Computed values

Formula	Space group	Method	Largest atomic moment [μB]	Magnetisation [T]	Size of the spin polarisation at Fermi level [%]	Lead of parallel spins over the best other order [meV per magnetic atom]
NiMnFeO4	Imma	r2SCAN+rVV10	3.54	0.16	100	-251